MnCl2 [C2/m, monoclinic] by rev-vdW-DF2 -> shortest Cl–neighbor distance in the first coordination shell 2.522 Å, distance from Cl to its farthest first-shell neighbor 2.529 Å